Computed values

Within r²SCAN, MgPdZnIn [Pmmm] is found to have a reflectance (450 nm) of 65 %, a reflectance (550 nm) of 68 %, a reflectance (633 nm) of 75 % and a reflectance (650 nm) of 75 %. Zr2Mo3Ir [P6_3/mmc] was studied in r²SCAN, where its reflectance (450 nm) equals 59 %, its reflectance (550 nm) equals 57 %, its reflectance (633 nm) equals 60 % and its reflectance (650 nm) equals 61 %.